First-principles data

Rb2NiCl6 [Fm-3m] was studied in DD-r²SCANH with spin-orbit coupling, where its minimum direct energy gap less the fundamental gap with the dielectric-dependent hybrid DD-r²SCANH equals 0.05 eV.